interstitial F at the Σ9 (221)[1-10] symmetric tilt grain boundary in fluorite CoSi2, 0.79 solute atoms per nm² | RPBE (remark: not checked against measurements) | segregation energy from the same sort of site in bulk CoSi2 (negative if bound) at the most stable site: -0.46 eV